Calculated properties

Within rev-vdW-DF2, the band of the antisymmetric C-H stretch of CH3 bonded to Mo (one mode per cell) at the reacting site after the step O-MoCl4* + AlMe3 → O-MoMeCl3* + AlMe2Cl (earlier: MoCl5 binds at O-H and loses Cl as HCl) on α-cristobalite SiO2(101) with 4.9 single silanols per nm² (1.6 nm² cell) (remark: not checked against measurements; the product may have lower forms) is found to have an integrated IR absorption intensity per cell, polarised along the surface normal of 0.1 km/mol.